Calculated properties

amorphous SiO2 with 4.1 OH/nm², band of the Mo-Cl stretch of Cl bonded to Mo (mixed with the Mo-O stretch of OH bonded to Mo and Si; 2 modes per cell) at the reacting site before the step O-H* + O-MoCl4* → (O)2MoCl3* + HCl (earlier: MoCl5 binds at O-H and loses Cl as HCl), 1.5 nm² cell
functional: r²SCAN+rVV10
remark: not checked against measurements; one small patch, and a learned potential made the glass; less sure, as it couples to atoms that were held
infrared intensity per cell for polarization perpendicular to the surface: 75 km/mol

otherwise H-covered Si(111), band of the symmetric B-H stretch of BH2 bonded to Si (one mode per cell) at the reacting site after the step BH3(g) → BH2* + H* (at two neighbouring top atoms (bare Si and bare Si)), 1.2 nm² cell
functional: rev-vdW-DF2
remark: not checked against measurements; the product may have lower forms
infrared intensity per cell for polarization perpendicular to the surface: 26 km/mol

amorphous InGaZnO4 with 6.9 OH per nm², band of the O-H stretch of weakly hydrogen-bonded OH bonded to Ga (one mode per cell) at the reacting site after the step O-HfCl3* + H2O → O-HfCl2(OH)* + HCl (earlier: HfCl4 binds at O-H and loses Cl as HCl), 1.2 nm² cell
functional: rev-vdW-DF2
remark: not checked against measurements; one small patch, and a learned potential made the glass; other bonds also changed, which the equation doesn't show; the product may have lower forms
infrared intensity per cell for polarization perpendicular to the surface: 22 km/mol

β-Si3N4(0001) with 6.0 NH2 and 6.0 NH per nm², band of the bend of CH bonded to two C and Ru (the 6th highest in wavenumber of 7 such; 2 modes per cell) at the reacting site after the step Ru(chd)(CO)3 → Ru(chd)(CO)2* + CO (chd = 1,3-cyclohexadiene), 1.5 nm² cell
functional: r²SCAN+rVV10
remark: not checked against measurements; the product may have lower forms
infrared intensity per cell for polarization perpendicular to the surface: 4.6 km/mol